DFT results

Q: What does r2SCAN meta-GGA give for the cerium platinum silicide Ce2Pt7Si4 [Pnma]?
A: The density of states at the Fermi level with spin-orbit coupling is 0.56 per eV per atom.

Task: estimate the r2SCAN meta-GGA result for rubidium hexatitanate [C2/m].
Answer: electron m* (∥ b) 3.3 m_e, electron effective mass at 6° from [10−1] 9.6 m_e and m_e* at 21° from the ab-plane normal 11 m_e